Simulation summary

DFT-r2SCAN predicts that an O atom (bonded to 2 In, 1 Ga and 1 Zn; to 1 In, 1 Ga and 1 Zn without the defect; 2.89 Å from the defect) at interstitial H (charge -1; as H on metal; nearest metals Zn at 1.6 Å, Zn at 1.7 Å, Zn at 2.5 Å, Zn at 2.9 Å and Zn at 3.1 Å) in amorphous InGaZnO4 of low density (5.53 g/cm³) (remark: not checked against measurements; a learned potential made the glass; usually not the lowest form at this charge; includes a lasting rearrangement of the glass; without the cell's charged background, about 0.2 eV higher per unit of positive charge; with the core hole its sign may differ) has an initial-state ΔBE(O 1s) vs. the O mean in the defect-free film of -0.29 eV and an initial-state chemical shift of the O 1s XPS binding energy from the same atom's defect-free value of -0.10 eV.